Calculated properties

| Crystal | Symmetry | Method | Remark | Direction-averaged hole mass mh (harmonic mean) [m0] |
|---|---|---|---|---|
| vacancy-ordered double perovskite Rb2SnCl6 | Fm-3m | optB88-vdW | doubtful | 1.447 |